Calculated properties

1. tetragonal LiAgS in I4/mmm, tetragonal: PBEsol (remark: doubtful: it includes the strain energy of another functional's geometry) ΔE_f -0.63 eV per atom
2. monoclinic InGaAl2N4 in Cm, monoclinic: SevenNet-0 (machine-learned potential) ΔE_f -0.76 eV per atom